Calculated properties

Formula  Space group  Theory  Exfoliation energy [meV/Å²]  Exfoliation energy [meV/atom]  Layer ionisation energy [eV]
Sb2OSeS  C2/m  r2SCAN+rVV10  24.7  103  5.38